Simulation summary

crystal  system  method  remark  log10 of the reaction probability per collision from the gas (300 °C, if the layer doesn't block it)
the reaction Ru(CO)4* → Ru(CO)3* + CO* on Ru(0001) precovered with 3.9 CO per nm²  1.02 nm² cell  harmonic transition-state theory on RPBE//rev-vdW-DF2  the barrier may be far too high, as the top wasn't joined to the reactant; no saddle, as the path falls straight to the products; may be too fast, as any rise to the separated fragments isn't counted  0.0